DFT results

r²SCAN predicts that Zn-site In (4-fold site) in Ba$_2$Au$_4$AgZn$_3$ (C222) (1 out of 9) has a near-Fermi-level density of states (DOS, window half-width ≈ 0.4 eV) of 0.413 states/eV per atom.

MS-PBEl predicts that Ru$_2$NiAg (Cmmm) has a near-Fermi-level density of states (DOS, window half-width ≈ 0.4 eV) of 1.305 states/eV per atom.

HSE gives the (100) face of UCu$_2$Ge$_2$ (I4/mmm) (4.0 Å thick film) (remark: doubtful: it includes the strain energy of another functional's geometry) a γ$_{surf}$ of 1.51 J/m2.

r²SCAN gives a neutral missing S atom (site 3 of 8) in ordered Mg$_{0.125}$Cd$_{0.5}$Zn$_{0.375}$S (Pm) (supercell of 32 atoms) an average outward displacement of the defect's nearest neighbors of -0.150 angstrom and a largest displacement magnitude among host-lattice atoms of 0.837 angstrom.

r²SCAN gives VMoSi$_2$Ge$_2$ (Aem2) a volume of 13.9 Å³/atom.

HISS predicts that a neutral missing Zn atom in Ir$_7$Zn (Fm-3m) (supercell of 32 atoms) has a near-Fermi-level density of states (DOS, window half-width ≈ 0.4 eV) of 0.560 states/eV per atom.

HSE predicts that Se-site Br (next to 3 Ag and 1 Cr) in SrAgCrSe$_3$ (P2$_1$/m) (dopant: Br, 16.7%) has a calculated largest energy gap near the Fermi level of 0.436 eV, a calculated energy gap between occupied and unoccupied states of 0.436 eV, a total spin magnetic moment of the cell of 7 Bohr magnetons and a largest local spin magnetic moment μ$_{spin}$ of 3.663 Bohr magnetons.

GGA-PBEsol predicts that the (110) face of ordered NaCl$_{0.8}$Br$_{0.2}$ (C2/m) (15.1 Å thick film) has a conduction band minimum below the vacuum level of 2.03 eV.

HSE predicts that a neutral Rh vacancy in ZrIrRhIn (I-4m2) (32-atom cell) has a near-Fermi-level density of states (DOS, window half-width ≈ 0.4 eV) of 0.274 states/eV per atom.

r²SCAN gives the (11-20) face of Fe$_4$Ni$_3$ (R3m) (4.9 Å thick film) a net spin moment of 2.04 Bohr magnetons per atom.

GAM predicts that the (11-20) face of AcGaF$_6$ (R-3m) (3.6 Å thick film) has a calculated bandgap energy of 5.96 eV.

GGA-PBEsol predicts that a neutral missing O atom (next to 1 As) in Y$_2$MnAsO$_8$ (I-4m2) (supercell of 36 atoms) has a total spin magnetic moment of the cell of 6 Bohr magnetons and a largest local spin magnetic moment μ$_{spin}$ of 1.436 Bohr magnetons.